Simulation summary

Formula & Case & Functional & Remark & Result \\
\hline
NH$_3$_S defect in free-standing single-layer 2H-WS$_2$ & - & rev-vdW-DF2 & - & most stable charge with Fermi level in mid gap 0.00 e \\
RhF$_6$(ads) → RhF$_5$(ads) + F(ads) on Rh(111) at a NH precoverage of 6.0 nm⁻² & 1.01 nm² cell & rev-vdW-DF2 & this method missed its lab check on clean surfaces' barriers; the layer rearranges into a higher form than its reference, and a lower one may exist & activation barrier from the adsorbed reactant 0.67 eV \\
clean Si(100) p(2×2) with buckled dimers & reaction Sn(NMe2)4 → Sn(NMe2)3* + NMe2* (dissociative adsorption), 1.18 nm² cell & r2SCAN+rVV10 & - & zero-point correction to the adsorption energy before reaction 0.00 eV; zero-point correction to the reaction energy (from the separated reactants to the product) 0.05 eV \\
InGaZnO$_4$:Sn (R3m) at a doping concentration of 7.7×10²⁰ cm⁻³ (6.25% of Zn replaced) & crystal with Ga and Zn in separate layers, periodic array of neutral dopants, at the undoped r2SCAN lattice, no spin-orbit coupling & TASK on r2SCAN geometries & the same calculation in HSE06 missed its lab check; its carriers just fill a band of the ordered array, and might be free in a random alloy & computed change in the band gap on doping (between the host-like band edges) -0.174 eV \\